K$_{3}$Co$_{4}$O$_{8}$ (P$\bar{4}$)
functional: r2SCAN+U
E$_{f}$: -1.3 eV/atom

TlAuBr$_{2}$Cl$_{2}$ (C2/c)
functional: r2SCAN+rVV10
cell volume per atom: 29 Å³/atom

CsLiHfF6 (P312)
functional: HSE06
net magnetic moment μ: 0.0 μB/atom

HfSeS (P3m1)
functional: HSE06
calculated minimum direct energy gap: 2.48 eV